First-principles data

At the LDA level, CaPbOPo [P4/nmm] (remark: doubtful: it includes the strain energy of another functional's geometry) shows an energy relative to the composition-weighted average of Pb2OPo and Ca2OPo in their P4/nmm forms of 139.2 meV atom⁻¹.